α-alumina in R-3c, no. 167, point defect Ta_Al, q = 0, S = 1, approximate C3 symmetry / PBEsol on HSE06 geometries / net spin on all the Al atoms: 0.09 electrons / net spin on all the O atoms: 0.57 electrons / net spin on all the Ta atoms: 1.34 electrons
AlN (aluminum nitride), point defect Ir_Al, net charge -2, S = 1 spin state, roughly trigonal (C_3v) / DD-PBE0 on HSE06 geometries / net spin on all the Al atoms: 0.17 electrons / net spin on all the Ir atoms: 1.33 electrons / net spin on all the N atoms: 0.51 electrons
HfO2 (hafnium oxide) in Pca21, no. 29, Al_Hf-H_i, q = +1, S = 1/2, approximately C1 symmetry / DD-PBE0 on HSE06 geometries (remark: a lower, rearranged state exists; the electron may be partly the host's own) / net spin on all the Al atoms: 0.00 electrons / net spin on all the H atoms: 0.00 electrons / net spin on all the Hf atoms: -0.03 electrons / net spin on all the O atoms: 1.03 electrons
HfZrO4 in Pc, Al on Zr's site next to Sc on Hf's site, polar orthorhombic phase, Hf and Zr in alternate (001) planes, charge -1, spin 1/2, about C1 symmetry / r2SCAN on HSE06 geometries (remark: this charge is never the stable one) / net spin on all the Al atoms: -0.01 electrons / net spin on all the Hf atoms: 0.00 electrons / net spin on all the O atoms: 1.03 electrons / net spin on all the Sc atoms: -0.01 electrons / net spin on all the Zr atoms: -0.01 electrons
rutile germanium dioxide in P42/mnm, no. 136, Al_Ge-N_O, q = +1, S = 1/2, approximately C1 symmetry / DD-PBE0 on HSE06 geometries (remark: this charge is never the stable one) / net spin on all the Al atoms: 0.00 electrons / net spin on all the Ge atoms: 0.01 electrons / net spin on all the N atoms: 0.79 electrons / net spin on all the O atoms: 0.20 electrons
monoclinic gallium oxide, Al_Ga-Mg_Ga, charge +1, spin 1, on the Ga site with 6 O at a mean 2.00 Å and the Ga site with 6 O at a mean 2.00 Å, about C1 symmetry / PBEsol on HSE06 geometries / net spin on all the Al atoms: -0.01 electrons / net spin on all the Ga atoms: -0.02 electrons / net spin on all the Mg atoms: -0.01 electrons / net spin on all the O atoms: 2.03 electrons